Calculated properties

According to r2SCAN+D4, Lu(OH)₃·H₂O [P1] has a formation energy of -1.73 eV per atom.
According to r2SCAN+D4, LiOH (lithium hydroxide) [Ama2] has a formation energy of -1.67 eV per atom. Experimentally, LiOH (P4/nmm) has a formation enthalpy of -487.23 kJ/mol (298 K).
At the r2SCAN+rVV10 level, SrCaLaI₇ [C2/m] shows a formation energy of -1.75 eV per atom.
According to DFT-r2SCAN, Mn₃Fe₃Si₂P [P6̄2m] has a formation energy of -0.43 eV per atom.
According to DFT-PBE, SrB₄O₇ (strontium tetraborate) [P1] has a formation energy of -2.58 eV per atom. In the lab, SrB4O7 (orthorhombic, Pmn21) shows a formation enthalpy of -3332.6 kJ/mol (298 K).
At the r2SCANh level, scheelite-type cesium pertechnetate [I4₁/a] shows a formation energy of -1.81 eV per atom.
According to DFT-r2SCAN, Mn₂Ag [I4/mmm] has a formation energy of -0.03 eV per atom.
At the r2SCAN+rVV10 level, CsNO2 [Imm2] (no spin) shows a formation energy of -1.01 eV per atom. Experimentally, CsNO2 (Pm-3m) has a formation enthalpy of -85 kcal/mol (298 K).
According to r2SCAN+rVV10, cotunnite-type SnCl2 [Pnma] has a formation energy of -1.21 eV per atom. As measured, it has a formation enthalpy of -328 kJ/mol (298 K).
According to DFT-r2SCAN, Be4Te3Se [P-4m2] has a formation energy of -0.56 eV per atom.
At the r2SCAN+rVV10 level, HgO (mercury oxide) [P3₁12] shows a formation energy of -0.41 eV per atom. When HgO (Pnma) is measured, the formation enthalpy is -90.7 kJ/mol (298.15 K, red form).
At the DFT-r2SCAN level, ThCr2Si2-type BaRu₂As₂ shows a formation energy of -0.81 eV per atom.